First-principles data

Cd3 Se2 Te1 [C2]
functional: HSE03
remark: doubtful: it includes the strain energy of another functional's geometry
ΔE_mix vs. P3121 CdTe and P3121 CdSe: 12.38 meV per atom

A15 V₃Sn, Mo dopant on a vanadium site, substituted fraction x = 1/24
functional: r²SCAN
a: 4.941 Å
doped-site bond distance d_avg, averaged over the 14 nearest neighbours: 2.878 Å
relative variation of the volume per atom: 0.400 %

Cu3 In1 (100) [I4/mmm], 5.7 Å thick
functional: HSE
work function φ: 4.18 eV

C1 P2 Zn1 [I4̄2d]
functional: HSE
density ρ: 2.326 g/cc
average nearest-neighbor distance: 1.819 Å
a: 11.20 Å
cell length c: 6.350 Å
average P nearest-neighbor distance: 1.623 Å